Simulation summary

PBEsol predicts that CdZnS2 (space group P3m1) has an average volume per atom of 21.8 A^3/atom. LDA predicts that antiperovskite La3AlC has an average volume per atom of 26.9 A^3/atom. MACE-MPA-0 (machine-learned potential) predicts that Ti2CN (space group P4/mmm) ((001) plane strained biaxially by +2%) has an average volume per atom of 10.2 A^3/atom. CHGNet 0.3.0 (machine-learned potential) gives HfMoTi2O8 (space group Cmmm) an average volume per atom of 11.5 A^3/atom. PBEsol gives ScNb3 (space group P2/m) an average volume per atom of 18.3 A^3/atom. MACE-MPA-0 (machine-learned potential) gives YAlIn2N4 (space group Pmm2) an average volume per atom of 12.5 A^3/atom. MACE-MPA-0 (machine-learned potential) predicts that CuAl5 (space group P4/mmm) has an average volume per atom of 15.5 A^3/atom. PBEsol gives EuAu2Sn (space group Fm-3m) ((110) plane strained biaxially by -2.4%) an average volume per atom of 21.3 A^3/atom.